Crystal; Symmetry; System; Method; Remark; Result
Mo2ZnO7; P21; holes; r2SCAN+SOC; -; "600 K Seebeck coefficient when doped to 1e+18 carriers per cubic centimeter 757 μV/K; 600 K Seebeck coefficient when doped to 1e+19 carriers per cubic centimeter 558 μV/K; 600 K Seebeck coefficient when doped to 1e+20 carriers per cubic centimeter 360 μV/K; 600 K Seebeck coefficient when doped to 1e+21 carriers per cubic centimeter 159 μV/K"
half-Heusler BiNiDy; -; T/K = 600; r2SCAN; -; "frequency ω at which the normalized cumulative κ_L of 100 nm grains reaches 50% 73 cm^-1; frequency ω at which the normalized cumulative κ_L of 100 nm grains reaches 90% 120 cm^-1"
HfScAgS4; Imma; T/K = 600; r2SCAN; -; "frequency ω at which the normalized cumulative κ_L of 100 nm grains reaches 50% 41 cm^-1; frequency ω at which the normalized cumulative κ_L of 100 nm grains reaches 90% 193 cm^-1"
hawleyite (CdS); -; electrons; r2SCAN+SOC; -; "300 K Seebeck coefficient when doped to 1e+18 carriers per cubic centimeter -259 μV/K; 300 K Seebeck coefficient when doped to 1e+19 carriers per cubic centimeter -98 μV/K; 300 K Seebeck coefficient when doped to 1e+20 carriers per cubic centimeter -27 μV/K"
NiNbP2; Pnma; -; r2SCAN; -; "ρ (I ∥ a) at room temperature 31 μΩ-cm; electrical resistivity along the b axis at room temperature 40 μΩ-cm; ρ (I ∥ c) at room temperature 52 μΩ-cm"
Mg5MnSb4; P3m1; -; r2SCAN+rVV10; -; "root-mean-square displacement of Mg along one axis at 0 K 0.067 Å; root-mean-square displacement of Mn along one axis at 0 K 0.053 Å; root-mean-square displacement of Sb along one axis at 0 K 0.043 Å"
Ga2MgTe4; R-3m; -; r2SCAN+rVV10; may be too low, without LO-TO splitting; frequency of the highest phonon mode 271 cm^-1
Rb2P3; Fmmm; electrons; r2SCAN+SOC; The undoped crystal's own electrons and holes change the coefficient by 10 μV/K or more up to 10¹⁸ per cm³ at 900 K, and the second set's often at heavier doping and lower temperature too. Those values hang on the gap, and on giving electrons and holes the same relaxation time. r2SCAN usually makes a gap too narrow. HSE06 gives these bands a gap of 1.35 eV; "300 K Seebeck coefficient when doped to 1e+18 carriers per cubic centimeter -451 μV/K; 300 K Seebeck coefficient when doped to 1e+19 carriers per cubic centimeter -258 μV/K; 300 K Seebeck coefficient when doped to 1e+20 carriers per cubic centimeter -98 μV/K; 300 K Seebeck coefficient when doped to 1e+21 carriers per cubic centimeter -49 μV/K"